- V₃OI₇ in P3m1: r2SCAN+U+rVV10 site moments (V) 1.64 μB, site moments (O) -0.09 μB
- EuAg₅ in P6/mmm: r²SCAN site moments (Eu) 6.90 μB
- FrPuF₆ in R3̄: r2SCAN+U site moments (Pu) 2.68 μB
- CoPt₉Ga₂ in P4/mmm: r²SCAN site moments (Co) 2.41 μB
- Tl₃MnV₂F₉ in P3̄m1: r2SCAN+U site moments (Mn) 4.27 μB
- Fe₃InSnS₂ in R3̄m: r²SCAN site moments (Fe) 2.46 μB, site moments (In) -0.07 μB, site moments (Sn) -0.10 μB
- NbTe₂ in Fmm2: r2SCAN+rVV10 site moments (Nb) 0.61 μB
- Rb3NpF6 in C2: r²SCAN site moments (Np) 3.40 μB
- Rb₄HgPu₃S₈ in R3̄m: r2SCAN+rVV10 site moments (Pu) 4.51 μB
- Mo2FeNi3 in P63/mmc: r²SCAN site moments (Mo) 0.32 μB, site moments (Fe) 2.98 μB, site moments (Ni) 0.79 μB
- MnFe6Ga in P-6m2: r²SCAN site moments (Mn) -3.91 μB, site moments (Ga) -0.16 μB
- Sr2AgCl6 in P21/c: r2SCAN+rVV10 site moments (Ag) 0.38 μB